Calculated properties

A neutral Se vacancy (site 2 of 4) in a sheet of Hf3TiSe8 (36-atom cell) was studied in r²SCAN, where its vertical distance between the top and bottom atoms equals 3.289 Å, its mean radial shift ⟨Δr⟩ of the defect's first neighbours (negative if inward) equals 0.412 Å and its largest atomic shift in the host crystal equals 0.432 Å.

Pt substituting for Ir in Cr3Ir (Pm-3n) (1 in 8) was studied in HSE06, where its average DOS within approximately ±0.4 eV of the Fermi level equals 0.877 states/eV per atom.

SrMg2V2O8 (R3m) was studied in r²SCAN (remark: doubtful: the cell and its end members may not have kept one structure), where its mixing energy relative to Sr3V2O8 and Mg3V2O8 in the R-3m structure equals 135 meV/atom.

Within HSE06, the (001) surface of rock-salt YSb (Fm-3m) (12.2 Å film) is found to have a calculated E_gap of 0.0 eV.

Within r²SCAN, Ti3AuAl2 (P4/mmm) is found to have a ΔE_f of -0.4 eV/atom.

Te_Se^0 in Pb2SeTe (Pmmn, no. 59) (32-atom supercell, elemental reference states) was studied in r2SCAN+rVV10+SOC (remark: doubtful: it includes the strain energy of another functional's geometry), where its E_f equals 0.3 eV.

Mg7Sc7P2Se12 (P1, no. 1) (middle impurity pair) was studied in GGA-PBEsol (remark: doubtful: the reference from which the result counts may be unsound), where its pair association energy (negative favors association) equals 0.000 eV.

Within r²SCAN, v_Mg^0 (next to 12 Co, 1 Mg and 3 Nb) in Mg3NbCo8 (P3m1, no. 156) (36-atom supercell) is found to have a mean radial shift ⟨Δr⟩ of the defect's first neighbours (negative if inward) of -0.035 Å and a largest atomic shift in the host crystal of 0.187 Å.

Within r²SCAN, a neutral Ru vacancy (site 1 of 3) in Ru5AuGa6 (Immm) (24-atom cell) is found to have a mean radial shift ⟨Δr⟩ of the defect's first neighbours (negative if inward) of -0.038 Å and a largest atomic shift in the host crystal of 0.088 Å.

Within GGA-PBEsol, the (100) surface of Mg8Bi (I4/mmm) (4.9 Å film) (remark: doubtful) is found to have an average DOS within approximately ±0.2 eV of the Fermi level of 0.647 states/eV per atom.

Nb_Mo in H2MoO3Cl2 (Pmn21, no. 31) (1 out of 4) was studied in rev-vdW-DF2, where its net spin magnetization integrated over the cell equals 1.001 μB and its highest spin magnetic moment among all atomic sites equals 0.436 μB.

The (110) surface plane of CoNi2Zn (P4/mmm, no. 123) (film thickness 5.3 Å) was studied in r²SCAN, where its average DOS within approximately ±0.2 eV of the Fermi level equals 0.791 states/eV per atom, its spin polarization near the Fermi level equals -63.60 % and its highest spin magnetic moment among all atomic sites equals 2.136 μB.

RhCo2Ni (P4mm, no. 99) was studied in r²SCAN, where its net spin moment equals 1.4 μB/atom.

V_Pb^0 in PbNbO3 (Pm-3m, no. 221) (40-atom supercell, elemental reference states) was studied in MACE-MPA-0 (machine-learned potential), where its E_f equals -1.6 eV.

Within r²SCAN, K2HF (R-3m, no. 166) is found to have a volume of 20 Å³ per atom.

Within r²SCAN, the (010) surface plane of Rh5Si3 (Pbam, no. 55) (film thickness 5.1 Å) is found to have an E_surf of 2.0 J/m².

Within r²SCAN, Li3Tl2Br5 (C2/m, no. 12) is found to have a hole conductivity effective mass (directional harmonic mean) of 0.697 mₑ.

A two-dimensional (2D) nanosheet of Sn2S3Te (Pmc21, no. 26) (2 monolayers) was studied in r2SCAN+D3(BJ), where its mean nearest-neighbor separation equals 2.628 Å, its vertical distance between the top and bottom atoms equals 9.646 Å and its mean spacing of neighbouring layers equals 6.340 Å.

Within HSE06, Cd2HgS3 (Imm2, no. 44) is found to have a median optical transition energy of 6.062 eV.

The (001) surface plane of VSn (I4/mmm, no. 139) (film thickness 14.8 Å) was studied in GGA-PBEsol, where its work function equals 4.4 eV.

CdI2-type cobalt dibromide was studied in vdW-DF-cx+U+SOC, where its highest spin magnetic moment among all atomic sites equals 2.638 μB and its largest absolute orbital contribution to an atom's magnetic moment equals 0.153 μB. As measured, it has an ordered moment of 2.8 μB (hexagonal, for Co, neutron diffraction).

Within vdW-DF3-opt1, the (101) surface plane of Nb5VW4 (P4/mmm, no. 123) (film thickness 9.4 Å) (remark: doubtful: it includes the strain energy of another functional's geometry) is found to have an E_surf of 3.4 J/m².

PtPd4Cu4 (I4/mmm, no. 139) was studied in GGA-PBEsol, where its volume equals 13 Å³ per atom.

Within LDA, a film with its surfaces parallel to the (110) planes of PdNi4 (approximately 9 Å thick, {100} in cubic notation) is found to have an average DOS within approximately ±0.2 eV of the Fermi level of 1.762 states/eV per atom, a spin polarization near the Fermi level of -77.46 % and a highest spin magnetic moment among all atomic sites of 0.771 μB.